[DFT-PBE] monoclinic W3MoSeS5Te2 (No. 6) (remark: doubtful: it includes the strain energy of another functional's geometry): mixing energy relative to W3MoS6Te2 and W3MoSe6Te2 in the Pm structure = 0.478 meV atom⁻¹